DFT results

The (0001) facet of hexagonal tungsten disilicide (d_slab = 6.6 Å) was studied in rev-vdW-DF2 (remark: doubtful: it includes the strain energy of another functional's geometry), where its surface energy σ equals 2.26 J m-2.
Y4As2S3 (P-6m2, #187) was studied in r2SCAN meta-GGA, where its single-crystal elastic constant C44 equals 27.05 GPa, its ν (Hill average) equals 0.293, its isotropic aggregate VP equals 5.126 km s⁻¹, its aggregate shear-wave velocity VS equals 2.775 km s⁻¹ and its θD from the mean sound velocity equals 312.8 K.
Within GGA-PBE, the (11-20) facet of Cd2AsCl (P3m1, #156) (d_slab = 8.9 Å) is found to have a calculated E_gap of 0.74 eV.
Within GGA-PBE, the (11-20) facet of Al2SbP (R3m, #160) (d_slab = 4.1 Å) is found to have a conduction band minimum below the vacuum level of 3.50 eV.
Within PBE+D3(BJ), TaNbS4 (Cm, #8) is found to have a formation energy per atom of -1.17 eV/atom.
A neutral O vacancy (V_O) (site 4 of 6) in La3YO6 (P3m1, #156) (pure-element reservoirs, 30-atom supercell) was studied in DFT-LDA (remark: doubtful: it includes the strain energy of another functional's geometry), where its energy of formation equals 6.94 eV.
NbCo2Al (P4/mmm, #123) was studied in r2SCAN meta-GGA, where its density of electronic states g(E) within roughly 0.4 eV on either side of the Fermi level equals 0.701 states/eV per atom.
Within MACE-MPA-0 (machine-learned potential), a neutral Si vacancy (site 2 of 2) in TaTi3Si4 (Pmmm) (32-atom cell, from the pure elements) is found to have an energy of formation of 1.86 eV.
Within GGA-PBE, Ni substituting for Cu (Ni_Cu) in Cu2TlTe2 (I4/mmm, #139) (25% Ni doping) is found to have a density of electronic states g(E) within roughly 0.4 eV on either side of the Fermi level of 0.447 states/eV per atom.
Within HSE06@PBE, a 2D sheet of 1T-hafnium diselenide (P-3m1, #164) (number of layers: 1) is found to have an E_vac − E_VBM of 5.91 eV.
Within LAK, InAsSb2Se2Te4 (Imm2, #44) is found to have a density of electronic states g(E) within roughly 0.4 eV on either side of the Fermi level of 0.499 states/eV per atom.
Within DFT-LDA, a 2D sheet of NbW3TeS3Se4 (remark: doubtful: it includes the strain energy of another functional's geometry) is found to have a formation energy per atom of -0.69 eV/atom.
CoNi3Pd4 (R-3m, #166) was studied in EAM (force field), where its volume equals 13.2 A^3/atom.
Within GGA-PBE, a neutral Ti-on-Nb antisite in TiNbO4 (P-421m) (24-atom cell, from the pure elements) (remark: doubtful: it includes the strain energy of another functional's geometry) is found to have an energy of formation of -1.66 eV.
Within DFT-LDA, neutral interstitial Ge (Ge_i) in Ge3Si (P3m1, #156) (Ge-rich environment, 32 atoms per supercell) (remark: doubtful: the cell, or its vacuum, may be too small for this result) is found to have an energy of formation of 3.10 eV.
The (11-20) surface of RuPt (P-6m2) (9.6 Å film) was studied in PET-OMat-S (machine-learned potential), where its surface energy σ equals 2.32 J m-2.
NbV2Si6 (C222, #21) was studied in GGA-PBEsol, where its density of electronic states g(E) within roughly 0.2 eV on either side of the Fermi level equals 0.485 states/eV per atom.
The (110) surface of Na2BrCl (P4/mmm) (14.4 Å film) was studied in PBE+D3(BJ), where its E_vac − E_VBM equals 6.53 eV.
Al3InSb3N (R3m, #160) was studied in MS2 (remark: doubtful: it includes the strain energy of another functional's geometry), where its mixing enthalpy with respect to P-43m In4Sb3N and P-43m Al4Sb3N equals -11.66 meV atom⁻¹.
PtNiSi2 (P4mm) was studied in GGA-PBEsol, where its cell parameter a equals 3.266 angstrom, its length of lattice vector c equals 4.847 angstrom, its crystal density equals 9.954 g cm⁻³, its average nearest-neighbor distance equals 2.350 angstrom and its minimum atomic pair distance r_min equals 2.300 angstrom.
Within PET-OMat-S (machine-learned potential), the (100) facet of GaAl2N2As (I-4m2, #119) (d_slab = 8.4 Å) is found to have a surface energy σ of 0.79 J m-2.
Within GGA-PBE, Ga substituting for Si (Ga_Si) (site 5 of 6) in MoSi3C4 (Cm, #8) (1/12 substitution) is found to have a cell parameter a of 20.90 angstrom, a b-axis lattice constant of 3.155 angstrom, a length of lattice vector c of 5.554 angstrom, a ⟨d⟩ from the doped site to its 4 NNs of 2.039 angstrom and an atomic volume change ΔΩ/Ω0 of 1.025 %.
Within GGA-PBE, a neutral O vacancy (Vac_O) (4-fold site) in Na3H6VO7 (R3, #146) (pure-element reservoirs, 34-atom supercell) is found to have an energy of formation of 5.34 eV.
The (100) facet of orthorhombic zinc silicon nitride (d_slab = 13.1 Å) was studied in GGA-PBEsol, where its conduction band minimum below the vacuum level equals 3.52 eV.
Li4Cd2SiGeO8 (C2, #5) was studied in GGA-PBE, where its mean separation ⟨d⟩ between germanium and its 4 closest neighbors equals 1.785 angstrom and its mean separation ⟨d⟩ between silicon and its 4 closest neighbors equals 1.660 angstrom.
Within GGA-PBEsol, the (100) facet of Ga4AlAs5 (Imm2, #44) (d_slab = 6.0 Å) is found to have a surface energy σ of 0.77 J m-2.
A sheet of MoSeTe (Pmn21) (1 layer) was studied in PBE+D3(BJ), where its work function Φ equals 4.32 eV.
Within GGA-PBE, the (010) surface of WVO4 (Cmmm) (10.3 Å film) is found to have a surface energy σ of 0.76 J m-2.
Within GGA-PBEsol, the (100) facet of Ga4AlSb5 (Imm2, #44) (d_slab = 4.3 Å) is found to have a conduction band minimum below the vacuum level of 3.89 eV.
Within DFT-LDA, TiVS4 (P-3m1, #164) (at a (0001) biaxial strain of -2.4%) is found to have a density of electronic states g(E) within roughly 0.4 eV on either side of the Fermi level of 0.465 states/eV per atom.
Within GGA-PBE, a film, in (001) orientation, of titanium carbide (slab thickness of about 11 Å) is found to have a work function Φ of 4.56 eV.
Within GGA-PBE, HgZnS2 (P3m1, #156) is found to have a calculated E_gap (HOMO-LUMO) of 0.183 eV and a calculated max. energy gap near EF of 0.220 eV.